Computed values

Co₂GaAl (No. 123) by PBEsol+DMFT => highest long-lived on-site d-electron moment in the paramagnetic (PM) phase 0.181 μ_B, largest instantaneous d-shell moment m_inst 1.343 μ_B, mass enhancement factor 1.443
Ta₂Al₃Sn (No. 69) by HSE06 => calculated band gap Eg 0.0 eV